Calculated properties

tetragonal PtPdSi₄ (P4/mmm, tetragonal), P = 10 GPa by r²SCAN -> volumetric change -5.777 %
trigonal Ac₂O₃ (P3̄m1, trigonal), P = 12 GPa by HSE -> volumetric change -9.377 %